Computed values

| formula | space group | method | calculated VBM–CBM gap [eV] |
|---|---|---|---|
| InAl₃BN₅ | Cm, #8 | r2SCAN | 2.6 |